Relaxed structures from a DFT study of TaI adsorbed on Al-terminated Al3Ta(110) precovered with 9.3 C per nm²

They can include metastable forms and reference structures, such as a clean host or a free molecule. Learned potentials proposed many of the starting structures, and made any amorphous part.

A slab (Al66C13ITa19), relaxed in rev-vdW-DF2 with the first 48 atoms held:
99
Lattice="10.8783 0 0 -2.7196 12.8247 0 0 0 25" pbc="T T F"
Al 1.36 2.138 6
Al 4.079 2.138 6
Al 6.799 2.138 6
Al 9.518 2.138 6
Al -1.36 6.412 6
Al 1.36 6.412 6
Al 4.079 6.412 6
Al 6.799 6.412 6
Al -1.36 10.687 6
Al 1.36 10.687 6
Al 4.079 10.687 6
Al 6.799 10.687 6
Al 0 0 7.36
Ta 2.72 0 7.36
Al 5.439 0 7.36
Ta 8.159 0 7.36
Ta 0 4.275 7.36
Al 2.72 4.275 7.36
Ta 5.439 4.275 7.36
Al 8.159 4.275 7.36
Al 0 8.55 7.36
Ta 2.72 8.55 7.36
Al 5.439 8.55 7.36
Ta 8.159 8.55 7.36
Al 1.36 2.138 8.72
Al 4.079 2.138 8.72
Al 6.799 2.138 8.72
Al 9.518 2.138 8.72
Al -1.36 6.412 8.72
Al 1.36 6.412 8.72
Al 4.079 6.412 8.72
Al 6.799 6.412 8.72
Al -1.36 10.687 8.72
Al 1.36 10.687 8.72
Al 4.079 10.687 8.72
Al 6.799 10.687 8.72
Ta 0 0 10.079
Al 2.72 0 10.079
Ta 5.439 0 10.079
Al 8.159 0 10.079
Al 0 4.275 10.079
Ta 2.72 4.275 10.079
Al 5.439 4.275 10.079
Ta 8.159 4.275 10.079
Ta 0 8.55 10.079
Al 2.72 8.55 10.079
Ta 5.439 8.55 10.079
Al 8.159 8.55 10.079
Al 1.298 2.107 11.242
Al 4.051 2.131 11.273
Al 9.475 2.116 11.287
Al 6.723 2.168 11.274
Al 6.838 6.424 11.366
Al -1.308 10.707 11.42
Al 4.073 10.663 11.423
Al -1.293 6.357 11.546
Al 4.114 6.397 11.483
Al 6.839 10.772 11.498
Al 1.427 6.29 11.553
Al 1.397 10.741 11.585
Ta 2.604 0.249 12.687
Ta -0.012 4.03 12.767
Ta 8.304 8.523 12.791
Al -0.001 0.316 12.896
Al 8.131 3.718 12.882
Ta 5.424 4.151 12.863
Ta 2.749 8.451 12.874
Ta 8.025 0.479 13.05
Al 2.611 3.529 13.026
Al 0.067 8.598 13.041
C 5.384 11.116 13.04
Al 5.265 0.767 13.26
Al 5.732 9.168 13.273
C 1.245 2.03 13.354
C 6.692 2.256 13.377
C -1.152 7.021 13.662
Al 6.335 6.65 13.895
Al 3.718 11.337 14.033
Al -1.429 10.785 14.119
C 7.61 9.868 14.154
C 3.947 4.117 14.336
C 7.101 4.859 14.331
Al 3.56 6.088 14.298
Al 0.601 6.197 14.297
C 4.716 7.827 14.302
C 9.536 0.589 14.438
Al 8.915 5.519 14.624
C 2.454 10.047 14.646
C 3.846 0.553 14.678
C -0.54 4.164 14.748
Al 0.97 11.334 14.715
Al 6.592 11.45 14.741
Al -0.165 2.199 14.926
C 2.072 7.119 15.123
Al 6.681 3.141 15.243
Al 1.941 0.67 15.371
Al 4.235 2.409 15.376
Ta 3.366 8.578 15.611
I 5.255 10.576 17.031

A slab (Al66C13ITa19), relaxed in rev-vdW-DF2 with the first 48 atoms held:
99
Lattice="10.8783 0 0 -2.7196 12.8247 0 0 0 25" pbc="T T F"
Al 1.36 2.138 6
Al 4.079 2.138 6
Al 6.799 2.138 6
Al 9.518 2.138 6
Al -1.36 6.412 6
Al 1.36 6.412 6
Al 4.079 6.412 6
Al 6.799 6.412 6
Al -1.36 10.687 6
Al 1.36 10.687 6
Al 4.079 10.687 6
Al 6.799 10.687 6
Al 0 0 7.36
Ta 2.72 0 7.36
Al 5.439 0 7.36
Ta 8.159 0 7.36
Ta 0 4.275 7.36
Al 2.72 4.275 7.36
Ta 5.439 4.275 7.36
Al 8.159 4.275 7.36
Al 0 8.55 7.36
Ta 2.72 8.55 7.36
Al 5.439 8.55 7.36
Ta 8.159 8.55 7.36
Al 1.36 2.138 8.72
Al 4.079 2.138 8.72
Al 6.799 2.138 8.72
Al 9.518 2.138 8.72
Al -1.36 6.412 8.72
Al 1.36 6.412 8.72
Al 4.079 6.412 8.72
Al 6.799 6.412 8.72
Al -1.36 10.687 8.72
Al 1.36 10.687 8.72
Al 4.079 10.687 8.72
Al 6.799 10.687 8.72
Ta 0 0 10.079
Al 2.72 0 10.079
Ta 5.439 0 10.079
Al 8.159 0 10.079
Al 0 4.275 10.079
Ta 2.72 4.275 10.079
Al 5.439 4.275 10.079
Ta 8.159 4.275 10.079
Ta 0 8.55 10.079
Al 2.72 8.55 10.079
Ta 5.439 8.55 10.079
Al 8.159 8.55 10.079
Al 4.013 2.176 11.24
Al 9.442 2.046 11.323
Al 1.204 2.106 11.268
Al 6.722 2.175 11.255
Al 4.219 6.375 11.436
Al 6.893 6.398 11.354
Al 4.192 10.713 11.399
Al 1.43 6.383 11.533
Al -1.312 10.694 11.504
Al 6.882 10.664 11.482
Al -1.254 6.303 11.586
Al 1.4 10.751 11.585
Ta 2.53 0.354 12.724
Ta -0.11 3.932 12.7
Al 2.582 3.869 12.681
Ta 8.332 8.401 12.749
Ta 7.784 0.202 12.849
Al 8.064 3.8 12.829
Ta 5.325 4.125 12.953
Al 0.321 8.606 13.021
Ta 3.211 8.617 13.085
Al -0.071 0.344 13.203
Al 5.201 0.995 13.197
C 6.796 2.211 13.297
C 1.356 2.163 13.436
C 1.861 7.127 13.467
C 4.837 10.837 13.514
C 1.602 10.141 13.671
C -1.24 7.23 13.795
Al 5.928 9.204 13.809
Al 6.221 6.664 13.858
Al 3.064 11.447 13.994
Al 0.41 6.103 14.175
C 9.204 0.59 14.324
C 3.661 4.178 14.312
C 6.994 4.907 14.309
C 4.613 7.756 14.301
Al 8.451 10.461 14.338
C -1.373 12.098 14.41
C 3.855 0.552 14.573
Al 8.839 5.53 14.609
Al 3.374 6.224 14.587
Al 0.476 11.444 14.669
Al 9.473 2.521 14.838
C -0.393 4.435 15.038
Ta 1.534 3.66 15.08
Al 6.048 11.636 15.081
Al 6.825 3.069 15.216
Al 1.934 1.005 15.304
Al 4.256 2.48 15.436
I 2.322 5.812 17.087

A slab (Al66C13ITa19), relaxed in rev-vdW-DF2 with the first 48 atoms held:
99
Lattice="10.8783 0 0 -2.7196 12.8247 0 0 0 25" pbc="T T F"
Al 1.36 2.138 6
Al 4.079 2.138 6
Al 6.799 2.138 6
Al 9.518 2.138 6
Al -1.36 6.412 6
Al 1.36 6.412 6
Al 4.079 6.412 6
Al 6.799 6.412 6
Al -1.36 10.687 6
Al 1.36 10.687 6
Al 4.079 10.687 6
Al 6.799 10.687 6
Al 0 0 7.36
Ta 2.72 0 7.36
Al 5.439 0 7.36
Ta 8.159 0 7.36
Ta 0 4.275 7.36
Al 2.72 4.275 7.36
Ta 5.439 4.275 7.36
Al 8.159 4.275 7.36
Al 0 8.55 7.36
Ta 2.72 8.55 7.36
Al 5.439 8.55 7.36
Ta 8.159 8.55 7.36
Al 1.36 2.138 8.72
Al 4.079 2.138 8.72
Al 6.799 2.138 8.72
Al 9.518 2.138 8.72
Al -1.36 6.412 8.72
Al 1.36 6.412 8.72
Al 4.079 6.412 8.72
Al 6.799 6.412 8.72
Al -1.36 10.687 8.72
Al 1.36 10.687 8.72
Al 4.079 10.687 8.72
Al 6.799 10.687 8.72
Ta 0 0 10.079
Al 2.72 0 10.079
Ta 5.439 0 10.079
Al 8.159 0 10.079
Al 0 4.275 10.079
Ta 2.72 4.275 10.079
Al 5.439 4.275 10.079
Ta 8.159 4.275 10.079
Ta 0 8.55 10.079
Al 2.72 8.55 10.079
Ta 5.439 8.55 10.079
Al 8.159 8.55 10.079
Al 1.297 2.138 11.268
Al 9.502 2.099 11.263
Al 4.05 2.16 11.294
Al 6.719 2.169 11.272
Al 6.821 6.423 11.367
Al -1.297 10.695 11.418
Al 4.095 10.689 11.375
Al 6.878 10.734 11.431
Al -1.313 6.34 11.532
Al 1.435 6.311 11.484
Al 4.113 6.402 11.514
Al 1.388 10.746 11.55
Ta 8.205 8.482 12.709
Ta 2.596 0.297 12.806
Al 8.172 3.723 12.835
Ta -0.042 3.978 12.807
Al -0.047 0.231 12.866
Ta 7.932 0.318 12.884
Ta 5.492 4.172 12.887
Ta 2.71 8.506 12.925
Al -0.024 8.65 12.96
Al 2.6 3.575 13.115
Al 5.494 9.087 13.073
Al 5.272 0.84 13.288
C 1.206 2.037 13.397
C 6.792 2.23 13.371
C -1.177 7.036 13.621
Al 6.301 6.738 13.895
C 7.176 9.915 13.858
Al 3.656 11.201 13.851
Al 0.676 6.352 14.092
C 7.031 4.96 14.216
Al -1.807 10.446 14.192
C 9.468 0.368 14.303
C 3.994 4.184 14.343
C 4.664 7.786 14.312
Al 3.549 6.106 14.437
C 9.547 3.679 14.551
Al 8.863 5.55 14.553
C -0.882 12.017 14.633
C 3.995 0.871 14.826
C 2.256 10.215 14.783
Al 6.247 11.368 14.785
Al -0.382 1.985 14.902
Al 1.025 11.719 14.994
C 2.039 7.212 15.117
Al 7.331 3.179 15.181
Al 2.025 1.046 15.36
Al 4.757 2.639 15.363
Ta 3.321 8.705 15.574
I 5.33 10.356 17.154

A slab (Al66C13ITa19), relaxed in rev-vdW-DF2 with the first 48 atoms held:
99
Lattice="10.8783 0 0 -2.7196 12.8247 0 0 0 25" pbc="T T F"
Al 1.36 2.138 6
Al 4.079 2.138 6
Al 6.799 2.138 6
Al 9.518 2.138 6
Al -1.36 6.412 6
Al 1.36 6.412 6
Al 4.079 6.412 6
Al 6.799 6.412 6
Al -1.36 10.687 6
Al 1.36 10.687 6
Al 4.079 10.687 6
Al 6.799 10.687 6
Al 0 0 7.36
Ta 2.72 0 7.36
Al 5.439 0 7.36
Ta 8.159 0 7.36
Ta 0 4.275 7.36
Al 2.72 4.275 7.36
Ta 5.439 4.275 7.36
Al 8.159 4.275 7.36
Al 0 8.55 7.36
Ta 2.72 8.55 7.36
Al 5.439 8.55 7.36
Ta 8.159 8.55 7.36
Al 1.36 2.138 8.72
Al 4.079 2.138 8.72
Al 6.799 2.138 8.72
Al 9.518 2.138 8.72
Al -1.36 6.412 8.72
Al 1.36 6.412 8.72
Al 4.079 6.412 8.72
Al 6.799 6.412 8.72
Al -1.36 10.687 8.72
Al 1.36 10.687 8.72
Al 4.079 10.687 8.72
Al 6.799 10.687 8.72
Ta 0 0 10.079
Al 2.72 0 10.079
Ta 5.439 0 10.079
Al 8.159 0 10.079
Al 0 4.275 10.079
Ta 2.72 4.275 10.079
Al 5.439 4.275 10.079
Ta 8.159 4.275 10.079
Ta 0 8.55 10.079
Al 2.72 8.55 10.079
Ta 5.439 8.55 10.079
Al 8.159 8.55 10.079
Al 4 2.191 11.231
Al 6.758 2.188 11.237
Al 1.211 2.104 11.28
Al 9.497 2.091 11.315
Al 6.867 6.393 11.35
Al 4.198 6.339 11.447
Al 1.389 6.368 11.537
Al -1.317 10.634 11.485
Al 6.88 10.64 11.453
Al 4.178 10.759 11.478
Al -1.293 6.326 11.58
Al 1.393 10.699 11.57
Ta -0.106 3.975 12.689
Al 2.579 3.954 12.667
Ta 8.228 8.399 12.741
Ta 7.971 0.255 12.829
Ta 2.535 0.398 12.849
Al 8.048 3.869 12.782
Al 8.022 12.73 12.841
Al 5.284 0.977 12.991
Ta 5.306 4.067 13.007
Ta 3.041 8.505 13.048
Al 0.176 8.581 13.012
C 6.942 2.113 13.316
C 1.384 2.179 13.369
C 1.808 7 13.508
Al 5.738 9.315 13.705
C 1.523 10.032 13.651
C -1.309 7.178 13.769
C 4.734 11.126 13.774
Al 6.174 6.717 13.853
Al 2.853 11.449 14.138
C 9.55 0.663 14.329
C 3.64 4.111 14.33
C 6.931 4.912 14.288
Al 0.326 6.107 14.273
C 4.522 7.787 14.258
C -1.396 12.039 14.272
C 4.214 0.174 14.434
Al 8.404 10.377 14.425
Al 8.787 5.496 14.635
Al 3.384 6.18 14.607
Al 0.378 11.316 14.692
Al 9.334 2.623 14.818
Ta 1.536 3.514 15.037
C -0.394 4.403 15.011
Al 0.66 0.932 15.104
Al 6.172 11.74 15.13
Al 6.728 3.027 15.217
Al 4.131 2.16 15.358
I 2.277 5.782 17.057

A slab (Al66C13ITa19), relaxed in rev-vdW-DF2 with the first 48 atoms held:
99
Lattice="10.8783 0 0 -2.7196 12.8247 0 0 0 25" pbc="T T F"
Al 1.36 2.138 6
Al 4.079 2.138 6
Al 6.799 2.138 6
Al 9.518 2.138 6
Al -1.36 6.412 6
Al 1.36 6.412 6
Al 4.079 6.412 6
Al 6.799 6.412 6
Al -1.36 10.687 6
Al 1.36 10.687 6
Al 4.079 10.687 6
Al 6.799 10.687 6
Al 0 0 7.36
Ta 2.72 0 7.36
Al 5.439 0 7.36
Ta 8.159 0 7.36
Ta 0 4.275 7.36
Al 2.72 4.275 7.36
Ta 5.439 4.275 7.36
Al 8.159 4.275 7.36
Al 0 8.55 7.36
Ta 2.72 8.55 7.36
Al 5.439 8.55 7.36
Ta 8.159 8.55 7.36
Al 1.36 2.138 8.72
Al 4.079 2.138 8.72
Al 6.799 2.138 8.72
Al 9.518 2.138 8.72
Al -1.36 6.412 8.72
Al 1.36 6.412 8.72
Al 4.079 6.412 8.72
Al 6.799 6.412 8.72
Al -1.36 10.687 8.72
Al 1.36 10.687 8.72
Al 4.079 10.687 8.72
Al 6.799 10.687 8.72
Ta 0 0 10.079
Al 2.72 0 10.079
Ta 5.439 0 10.079
Al 8.159 0 10.079
Al 0 4.275 10.079
Ta 2.72 4.275 10.079
Al 5.439 4.275 10.079
Ta 8.159 4.275 10.079
Ta 0 8.55 10.079
Al 2.72 8.55 10.079
Ta 5.439 8.55 10.079
Al 8.159 8.55 10.079
Al 1.284 2.095 11.248
Al 9.507 2.099 11.298
Al 4.077 2.166 11.264
Al 6.744 2.188 11.273
Al 6.81 6.415 11.376
Al -1.28 10.684 11.418
Al 4.113 10.695 11.369
Al -1.312 6.343 11.529
Al 1.42 6.301 11.548
Al 4.099 6.403 11.485
Al 6.888 10.763 11.535
Al 1.396 10.77 11.566
Ta 2.645 0.344 12.72
Ta 0.02 4.014 12.71
Ta 8.214 8.446 12.719
Ta 7.962 0.384 12.92
Al 8.195 3.7 12.923
Ta 5.468 4.151 12.868
Ta 2.733 8.522 12.879
Al 2.62 3.557 13.001
Al 0.003 8.642 13.009
Al 0.053 0.148 13.107
Al 5.474 9.032 13.087
Al 5.277 0.859 13.284
C 1.203 2.072 13.379
C 6.775 2.247 13.382
C -1.245 7.117 13.65
C 7.09 10.033 13.734
Al 3.616 11.215 13.845
Al 6.236 6.647 13.903
Al 0.484 6.196 14.238
Al -1.891 10.397 14.227
C 3.93 4.202 14.298
C 7.068 4.875 14.292
C 4.619 7.743 14.341
C 9.437 0.515 14.395
Al 3.445 6.108 14.373
C -1.123 12.095 14.489
C -0.695 4.207 14.64
Al 8.816 5.618 14.605
C 3.899 0.779 14.71
C 2.138 10.21 14.684
Al 6.213 11.449 14.782
Al 0.824 11.65 14.824
Al -0.4 2.222 14.867
C 1.916 7.201 15.038
Al 1.943 1.082 15.255
Al 6.82 3.139 15.252
Al 4.351 2.592 15.391
Ta 3.203 8.689 15.515
I 5.205 10.366 17.1

A slab (Al66C13ITa19), relaxed in rev-vdW-DF2 with the first 48 atoms held:
99
Lattice="10.8783 0 0 -2.7196 12.8247 0 0 0 25" pbc="T T F"
Al 1.36 2.138 6
Al 4.079 2.138 6
Al 6.799 2.138 6
Al 9.518 2.138 6
Al -1.36 6.412 6
Al 1.36 6.412 6
Al 4.079 6.412 6
Al 6.799 6.412 6
Al -1.36 10.687 6
Al 1.36 10.687 6
Al 4.079 10.687 6
Al 6.799 10.687 6
Al 0 0 7.36
Ta 2.72 0 7.36
Al 5.439 0 7.36
Ta 8.159 0 7.36
Ta 0 4.275 7.36
Al 2.72 4.275 7.36
Ta 5.439 4.275 7.36
Al 8.159 4.275 7.36
Al 0 8.55 7.36
Ta 2.72 8.55 7.36
Al 5.439 8.55 7.36
Ta 8.159 8.55 7.36
Al 1.36 2.138 8.72
Al 4.079 2.138 8.72
Al 6.799 2.138 8.72
Al 9.518 2.138 8.72
Al -1.36 6.412 8.72
Al 1.36 6.412 8.72
Al 4.079 6.412 8.72
Al 6.799 6.412 8.72
Al -1.36 10.687 8.72
Al 1.36 10.687 8.72
Al 4.079 10.687 8.72
Al 6.799 10.687 8.72
Ta 0 0 10.079
Al 2.72 0 10.079
Ta 5.439 0 10.079
Al 8.159 0 10.079
Al 0 4.275 10.079
Ta 2.72 4.275 10.079
Al 5.439 4.275 10.079
Ta 8.159 4.275 10.079
Ta 0 8.55 10.079
Al 2.72 8.55 10.079
Ta 5.439 8.55 10.079
Al 8.159 8.55 10.079
Al 6.785 6.43 11.341
Al 9.497 6.453 11.326
Al 1.449 2.043 11.375
Al 1.377 6.565 11.434
Al -1.39 10.621 11.406
Al 6.827 10.575 11.35
Al 1.462 10.69 11.386
Al 4.189 2.042 11.48
Al 6.929 2.147 11.488
Al 4.053 6.455 11.454
Al 4.133 10.697 11.478
Al 9.624 2.244 11.557
Ta 5.347 4.388 12.717
Al 5.659 0.125 12.809
Al 2.713 3.872 12.774
Ta 8.127 8.359 12.775
Al 0.018 8.727 12.778
Ta 5.693 12.675 12.758
Al -2.255 12.788 12.774
Ta -0.011 4.719 12.929
Ta 2.867 8.626 12.856
Al 8.162 4.264 13.046
C 9.214 6.08 13.342
C 9.786 3.075 13.504
C 7.183 1.304 13.575
C 4.255 2.703 13.596
C 4.223 6.026 13.615
C 1.158 7.316 13.57
Al 5.485 7.639 13.668
Al 6.244 10.169 13.859
C 4.365 9.211 14.149
Al 0.833 10.844 14.138
C -0.871 11.967 14.116
Ta 3.329 0.809 14.226
C 7.163 12.726 14.232
Al 3.774 11.077 14.305
C 1.589 4.337 14.38
Al 2.388 6.11 14.399
C 6.723 4.433 14.452
Al -1.727 10.102 14.456
C 2.139 12.229 14.535
Al 8.941 1.675 14.627
Al 6.054 2.53 14.602
Al 0.565 2.688 14.706
Al 7.622 6.264 14.663
Al -0.582 7.102 14.764
Al 3.127 3.376 15.444
Al 5.085 5.274 15.38
Ta 0.682 0.116 15.48
C 2.093 1.659 15.7
I 8.541 10.823 17.267

A slab (Al66C13Ta18), relaxed in rev-vdW-DF2 with the first 48 atoms held:
97
Lattice="10.8783 0 0 -2.7196 12.8247 0 0 0 25" pbc="T T F"
Al 1.36 2.138 6
Al 4.079 2.138 6
Al 6.799 2.138 6
Al 9.518 2.138 6
Al -1.36 6.412 6
Al 1.36 6.412 6
Al 4.079 6.412 6
Al 6.799 6.412 6
Al -1.36 10.687 6
Al 1.36 10.687 6
Al 4.079 10.687 6
Al 6.799 10.687 6
Al 0 0 7.36
Ta 2.72 0 7.36
Al 5.439 0 7.36
Ta 8.159 0 7.36
Ta 0 4.275 7.36
Al 2.72 4.275 7.36
Ta 5.439 4.275 7.36
Al 8.159 4.275 7.36
Al 0 8.55 7.36
Ta 2.72 8.55 7.36
Al 5.439 8.55 7.36
Ta 8.159 8.55 7.36
Al 1.36 2.138 8.72
Al 4.079 2.138 8.72
Al 6.799 2.138 8.72
Al 9.518 2.138 8.72
Al -1.36 6.412 8.72
Al 1.36 6.412 8.72
Al 4.079 6.412 8.72
Al 6.799 6.412 8.72
Al -1.36 10.687 8.72
Al 1.36 10.687 8.72
Al 4.079 10.687 8.72
Al 6.799 10.687 8.72
Ta 0 0 10.079
Al 2.72 0 10.079
Ta 5.439 0 10.079
Al 8.159 0 10.079
Al 0 4.275 10.079
Ta 2.72 4.275 10.079
Al 5.439 4.275 10.079
Ta 8.159 4.275 10.079
Ta 0 8.55 10.079
Al 2.72 8.55 10.079
Ta 5.439 8.55 10.079
Al 8.159 8.55 10.079
Al 6.888 2.196 11.323
Al 1.395 2.046 11.395
Al 4.17 2.044 11.396
Al 9.54 2.118 11.404
Al 3.999 6.416 11.44
Al 6.785 6.439 11.353
Al 1.49 10.704 11.364
Al 4.182 10.701 11.447
Al 6.871 10.655 11.359
Al 1.278 6.49 11.486
Al 9.414 6.333 11.571
Al -1.343 10.871 11.586
Ta 5.365 4.364 12.728
Ta 8.187 0.031 12.81
Al 2.831 3.739 12.814
Ta 8.045 8.525 12.801
Ta 2.703 8.621 12.815
Al -0.088 8.767 12.799
Al 0.159 0.198 12.87
Ta 0.119 4.244 12.878
C -0.06 2.179 13.061
Al 5.694 0.772 13.328
C 4.436 2.54 13.539
Al 8.013 3.615 13.495
C 4.195 6.11 13.546
Al 5.376 7.814 13.451
C -0.931 12.002 13.461
C 1.097 7.336 13.631
C 9.357 5.131 13.661
Al 6.022 10.306 13.843
C 4.203 9.376 14.043
Al 3.419 11.154 14.028
Ta 3.087 0.803 14.082
Al 7.64 6.181 14.084
Al 0.623 10.913 14.104
C 7.495 1.666 14.152
Al 8.559 10.77 14.223
C 6.928 12.15 14.187
Al -0.766 6.864 14.258
C 1.666 4.212 14.38
Al 2.34 6.05 14.351
C 1.929 12.316 14.515
C 6.578 4.619 14.572
Al 0.672 2.445 14.971
Al 5.995 2.811 15.067
Al 9.199 1.097 15.154
Al 4.957 5.479 15.355
Al 3.247 3.31 15.516
C 2.281 1.627 15.672
